Crystal; Symmetry; System; Method; Result
ordered Si0.5Ge0.25Sn0.25; P3m1, #156; uniaxially strained by +1% along [0001]; DFT (r2SCAN); "density of states within about 0.2 eV of the Fermi level 0.072 states/eV per atom; energy relative to the unstrained cell 1.137 meV/atom; uniaxial stress, positive in tension 1.519 GPa"
V6GaSi; Pm-3; -4.5% biaxial strain in the (001) plane, other dimensions held; DFT (PBE); density of states within about 0.2 eV of the Fermi level 1.317 states/eV per atom